| Crystal | System | Functional | Remark | Result |
|---|---|---|---|---|
| LiF(100) | ligand transfer F* + Hacac → acac* + HF, which hands acac to a top Li atom (originally bonded to 5 F), 1.18 nm² cell | rev-vdW-DF2//r2SCAN+rVV10 | not checked against measurements; other bonds change too; the ligand ends on another atom | reaction energy (from the separated reactants to the separated products) 1.06 eV |
| the reaction N2O* → NO* + N* on Ru(0001) precovered with 5.9 Cl per nm² | 1.02 nm² cell | optB88-vdW//rev-vdW-DF2 | not checked against measurements | reaction energy (each species adsorbed separately) -1.95 eV |
| HfF$_{4}$* → HfF$_{3}$* + F* on Si-terminated HfSi(210) (b < c < a) | - | rev-vdW-DF2 | this method puts whole depositions too far uphill | reaction energy (each species adsorbed separately) 0.42 eV |
| Al(C$_{2}$H$_{5}$)$_{2}$(ads) → Al(C$_{2}$H$_{5}$)(ads) + C$_{2}$H$_{5}$(ads) on Ni$_{2}$Al$_{3}$(10$\bar{1}$1) with Al termination | - | r2SCAN+rVV10//rev-vdW-DF2 | this method puts whole depositions too far uphill | reaction energy (each species adsorbed separately) -0.60 eV |
| clean Si(001)-2×1 | reaction H2Se(g) → SeH* + H* (dissociative adsorption) at facing atoms of two dimer rows (bare Si and bare Si), 2.36 nm² cell | HSE06-D3(BJ)//r2SCAN+rVV10 | not checked against measurements; a state with two lone dangling bonds may have a lower, spin-polarized form | reaction energy (from the separated reactants to the product) -2.50 eV |
| BH* + * → B* + H* on Pt(111), with * a surface site | - | RPBE//rev-vdW-DF2 | not checked against measurements | reaction energy (each species adsorbed separately) 0.46 eV |
| Al$_{2}$O$_{3}$ (amorphous, F coverage 7.2 nm⁻²) | etch step HBr(g) → Br (on 1 Al) + H (on 1 O), with the surface's O-Al and O-Al parted (HBr splitting its H-Br bond, starting over Al and O), 1.11 nm² surface cell | r2SCAN+rVV10 | not checked against measurements; a surface atom is also pulled from its site; one patch of a glass that a learned potential made; the surface is metastable, as it has a lower form | reaction energy (from the separated reactants to the product) -1.14 eV |
| reaction CoCl2* + Si* → CoCl* + SiCl* on Co/Si-terminated CoSi2(110) | - | RPBE//rev-vdW-DF2 | this method puts whole depositions too far uphill | reaction energy (each species adsorbed separately) -1.36 eV |
| the reaction HCOOH* → COOH* + H* on Rh(111) precovered with 2.5 Me-amd per nm² | 1.57 nm² cell, Me-amd: N,N'-dimethylacetamidinate | RPBE//rev-vdW-DF2 | not checked against measurements | reaction energy (each species adsorbed separately) -0.18 eV |
| CH$_{3}$CH$_{2}$I* → CH$_{3}$CHI* + H* on Ir(111) precovered with 4.8 I/nm² | surface cell area 1.03 nm² | RPBE//rev-vdW-DF2 | not checked against measurements; an adsorbed state may be short-lived | reaction energy (each species adsorbed separately) 0.65 eV |
| reaction HfH(NH2)CpCl* → HfH(NH2)Cl* + (Cp)* on Hf/N-terminated HfN(100) | - | rev-vdW-DF2 | this method puts whole depositions too far uphill | reaction energy (each species adsorbed separately) 0.81 eV |
| the reaction SiN(C(CH3)(NCH3))(CH3)* → Me-amd* + Si* on Co(0001) | Me-amd: N,N'-dimethylacetamidinate | r2SCAN+rVV10//rev-vdW-DF2 | not checked against measurements | reaction energy (each species adsorbed separately) 0.27 eV |
| amorphous Si3N4 with 4.3 F and 4.3 NH per nm² | etch step (*N)2SiF2 + F2(g) → (*N)SiF3 + *NF (F2 breaking the Si-N back bond; once the site has reacted with 1 HF), at the Si that starts bonded to F at 1.58, F at 1.58, N at 1.72 and N at 1.74 Å, whose 1.74 Å bond breaks, 1.16 nm² cell | RPBE//r2SCAN+rVV10 | not checked against measurements; its edge-sharing tetrahedra may be unusually reactive; one patch of a glass that a learned potential made; one site of one small amorphous model; the surface is metastable, as it has a lower form | reaction energy (from the separated reactants to the product) -3.24 eV |
| MoOCl$_{4}$* → MoOCl$_{3}$* + Cl* on Mo(110) precovered with 10.7 O/nm² | surface cell area 1.12 nm² | optB88-vdW//rev-vdW-DF2 | this method puts whole depositions too far uphill; the layer rearranges into a higher form than its reference, and a lower one may exist; a pose with a barely broken bond is lower; an adsorbed state may be short-lived; it may split as it lands; a ligand has nearly left the adsorbed molecule; the layer has a lower arrangement that the search missed | reaction energy (each species adsorbed separately) -1.43 eV |
| adsorbate-free GaN(10$\bar{1}$0) | reaction Mg(C5H5)2(g) → MgC5H5* + C5H5* (dissociative adsorption; MgC5H5 goes to the N atom and C5H5 to the Ga atom) at two top atoms that face each other across a trough (bare Ga and bare N), 1.32 nm² surface cell | ωB97M-V//r2SCAN+rVV10 | not checked against measurements | reaction energy (from the separated reactants to the product) -2.56 eV |
| the reaction H2* → 2 H* on Al-terminated γ-TiAl(110) precovered with 7.3 I per nm² | 1.37 nm² cell | optB88-vdW//rev-vdW-DF2 | not checked against measurements; the surface itself rearranges; the layer rearranges into a lower form than its reference; an adsorbed state may be short-lived; the search may have missed a lower arrangement of the layer; may include a further rebuilding of the surface | reaction energy (each species adsorbed separately) -1.74 eV |
| elementary step *Ti(CH$_{3}$)$_{2}$ → *Ti(CH$_{2}$)(CH$_{3}$) + *H on the Si/Ti-terminated (131) facet of TiSi$_{2}$ (C54 structure, a < b < c) | - | r2SCAN+rVV10//rev-vdW-DF2 | this method puts whole depositions too far uphill | reaction energy (each species adsorbed separately) 0.61 eV |
| a-In$_{2}$O$_{3}$ | reaction In-O + HCl → In-Cl + H-O of one molecule with one In-O bond, on average for 2 bonds taken as representative | r2SCAN+rVV10 | this method missed its lab check on reaction energies; a learned potential made the glass; the search is unsure in glasses with a metal; at some sites it includes a lasting rearrangement of the glass | reaction energy (from the free gas and the empty glass, negative if favourable) 1.15 eV |
| reaction Ti(CH3)2Cp2* → Ti(CH3)2(Cp)* + (Cp)* on Si/Ti-terminated Ti5Si3(0001) | - | RPBE//rev-vdW-DF2 | this method puts whole depositions too far uphill; the program warned about an electronic state | reaction energy (each species adsorbed separately) -1.46 eV |
| the reaction Zr(N(CH3)2)2* → Zr(CH3NCH2)(N(CH3)2)* + H* on Al-terminated D023-ZrAl3(110) | - | rev-vdW-DF2 | this method puts whole depositions too far uphill | reaction energy (each species adsorbed separately) 0.00 eV |
| α-AlF$_{3}$(01$\bar{1}$2) at its fivefold-coordinated site | ligand transfer F* + SiCl4 → Cl* + SiFCl3, which hands Cl to a top Al atom (originally bonded to 5 F; already with 1 Cl in place of as many F), 1.92 nm² surface cell | rev-vdW-DF2//r2SCAN+rVV10 | not checked against measurements; other bonds change too; the ligand ends on another atom | reaction energy (from the separated reactants to the separated products) -0.14 eV; desorption energy of the gaseous product -0.12 eV |
| surface reaction Ni(CH$_{3}$)Cl* + H* → NiCl* + CH$_{4}$* on the Al-terminated NiAl(100) surface | - | optB88-vdW//rev-vdW-DF2 | this method puts whole depositions too far uphill | reaction energy (each species adsorbed separately) 0.54 eV |
| a-Ga$_{2}$O$_{3}$ | reaction Ga-O + HCl → Ga-Cl + H-O of one molecule with one Ga-O bond, attack at the Ga of one GaO4 unit, 1.84 Å bond taken as typical, leaving O shared by 3 Ga at 114° and 114° to this bond | r2SCAN on r2SCAN+rVV10 geometries | the same calculation in r2SCAN+rVV10 missed its lab check on reaction energies; a learned potential made the glass; other bonds change too; the search is unsure in glasses with a metal; the molecule falls apart with no barrier; the attacked bond doesn't fully break | reaction energy (from the free gas and the empty glass, negative if favourable) 1.17 eV |
| clean InAs(110) slab | etch step (*AsF)(*F)2InF → the surface without it + InF3(g) (InF3 leaving; once the site has reacted with 3 F2), 1.57 nm² surface cell | rev-vdW-DF2//r2SCAN+rVV10 | not checked against measurements; it's only for a move to another site | reaction energy (to the adsorbed products, before desorption) -0.01 eV |
| a-Si$_{2}$N$_{2}$O | reaction Si-N + HCl → Si-Cl + H-N of one molecule with one Si-N bond, min. found across such bonds | PBE0-D3(BJ) on r2SCAN+rVV10 geometries | the same calculation in r2SCAN+rVV10 missed its lab check on reaction energies; a learned potential made the glass | reaction energy (from the free gas and the empty glass, negative if favourable) -1.46 eV |
| bare rutile TiO2(110) | etch step *OH + *OH → *O + H2O(g) (H2O forming from OH and a neighbouring OH; once the site has reacted with 2 HCl), 1.15 nm² cell | RPBE//r2SCAN+rVV10 | not checked against measurements; other bonds change too; sensitive to the slab's thickness; the initial surface may have a lower form | reaction energy (to the separated products, at the best site found) 0.71 eV |
| amorphous La2Si2O7 | reaction Si-O + CH3OH → Si-OCH3 + H-O of one molecule with one Si-O bond, at one 1.62 Å bond picked for a low transition state, with the attacked Si bonded to 4 O, and the leaving O to 1 Si and 2 La at angles of 85° and 125° to the bond | r2SCAN on r2SCAN+rVV10 geometries | the same calculation in r2SCAN+rVV10 missed its lab check on reaction energies; a learned potential made the glass; other bonds change too; the search is unsure in glasses with a metal | reaction energy (from the free gas and the empty glass, negative if favourable) -0.17 eV |
| clean wurtzite ZnO(10$\bar{1}$0) surface | etch step *OH + *OH → *O + H2O(g) (H2O forming from OH and a neighbouring OH; once the site has reacted with 2 HF), 1.34 nm² surface cell | rev-vdW-DF2//r2SCAN+rVV10 | not checked against measurements; the initial surface may have a lower form | reaction energy (to the separated products) 2.09 eV; reaction energy (to the adsorbed products, before desorption) 0.49 eV |
| SiH$_{4}$* scission to SiH$_{3}$* + H* over Ni-terminated δ-phase Ni$_{2}$Si (100) (lattice axes b < a < c) carrying 2.9 preadsorbed PF$_{3}$ per nm² | surface cell area 1.05 nm² | r2SCAN+rVV10//rev-vdW-DF2 | not checked against measurements; the layer rearranges into a higher form than its reference, and a lower one may exist | reaction energy (each species adsorbed separately) -0.30 eV |
| reaction Si2Cl6* → 2 SiCl3* on Sc/Si-terminated ScSi(010) (axes c < a < b) | - | optB88-vdW//rev-vdW-DF2 | not checked against measurements | reaction energy (each species adsorbed separately) -0.86 eV |
| m-WO$_{3}$(001) (clean) | reaction N2H4 → NHNH2* + H* (dissociative adsorption), 1.08 nm² surface cell | HSE06-D3(BJ)//r2SCAN+rVV10 | not checked against measurements; a structure isn't fully relaxed; charge probably enters the slab's conduction band, so it's sensitive to the k-mesh and method; its electronic state is in doubt | reaction energy (from the separated reactants to the product, at the best site found) -0.70 eV |
| Ge(001)-(2×1):H surface, apart from the reacting sites | reaction PHC(CH3)3* → PH2* + CH2C(CH3)2(g) (β-hydride elimination; the group's β H atom goes to the P atom that bore the alkyl) at the two atoms of one dimer (Ge-PHC(CH3)3 and Ge-H), 2.56 nm² surface cell | rev-vdW-DF2//r2SCAN+rVV10 | not checked against measurements | reaction energy (to the separated products) 1.12 eV; reaction energy (to the adsorbed products, before desorption) 0.95 eV; desorption energy of the gaseous product 0.17 eV |